bare TiN(100) versus amorphous SiO₂ with 4.1 OH per nm², initial uptake of tetrakis(dimethylamido)molybdenum after the inhibitor aniline (100 Pa; a full layer wherever it stays), precursor at 10 Pa; transition-state theory on rev-vdW-DF2//r2SCAN+rVV10 (no better than guessing on published processes) (remark: this method missed its lab check on sticking probabilities; first steps on ideal surfaces, not a film's selectivity; one patch of a glass that a learned potential made; the slab has a lower form; this approach missed its lab check on selectivity; uptake on SiO2 may be too high; uptake on TiN(100) is rough); orders of magnitude in uptake-rate ratio, TiN(100) over SiO₂, at 150 °C -56.9; orders of magnitude in uptake-rate ratio, TiN(100) over SiO₂, at 250 °C -48.1; orders of magnitude in uptake-rate ratio, TiN(100) over SiO₂, at 350 °C -42.1